Calculated properties

At the PET-MAD-S 1.6 (machine-learned potential) level, C5 Mo1 Nb1 Si3 [Cm] shows a bulk elastic modulus of 191 GPa. At the PET-OMat-S (machine-learned potential) level, Al5 As1 Ga1 P5 [Pmm2] shows a bulk elastic modulus of 79 GPa.